Computed values

## amorphous InGaZnO4, O atom (bonded to 1 In, 2 Ga and 1 Zn; 3.66 Å from the defect) at an O vacancy (charge +2; the missing O was bonded to 2 In and 2 Zn; nearest metals Zn at 2.1 Å, In at 2.3 Å, In at 2.4 Å, Zn at 2.6 Å and Ga at 3.2 Å)
LAK on r2SCAN geometries results
remark: such values missed their lab check; a learned potential made the glass
quadrupole coupling C_Q of ¹⁷O: 3.15 MHz

## amorphous oxide with a metal composition of In:Ga:Zn = 5:1:6, O atom (bonded to 1 Ga and 2 Zn at 1.83 to 1.98 Å), defect-free, melt-quenched sample 1
LAK on r2SCAN geometries results
remark: such values missed their lab check; a learned potential made the glass
quadrupole coupling C_Q of ¹⁷O: -3.94 MHz